First-principles data

| Crystal | Functional | Result |
|---|---|---|
| cubic YN(100) on a rhombohedral RbLaO2(10-14) substrate | r2SCAN+rVV10 with HSE06 band edges | E_v(YN) - E_v(RbLaO2) 2.28 eV; E_c(YN) - E_c(RbLaO2) -1.40 eV |
| Fm-3m SrF2(111) on R-3m TlBiS2(0001) | r2SCAN+rVV10 with HSE06 band edges | E_v(SrF2) - E_v(TlBiS2) -5.32 eV; E_c(SrF2) - E_c(TlBiS2) 3.35 eV |
| BiTeI on SiH | r2SCAN+rVV10 | E_b 7.29 meV/Å^2; d_int 2.91 Å; interfacial dipole -0.0198 eV |
| interface of GeSn (Sn fraction 0.0625) with SiGe (Ge fraction 0.21875), (001) orientation, at the in-plane lattice constant of Ge | HSE06 with spin–orbit coupling | E_c(Si0.78125Ge0.21875) - E_c(Ge0.9375Sn0.0625) -0.552 eV; E_v(Ge0.9375Sn0.0625) - E_v(Si0.78125Ge0.21875) 0.545 eV; calculated band gap of Ge0.9375Sn0.0625 0.546 eV; calculated band gap of Si0.78125Ge0.21875 0.539 eV |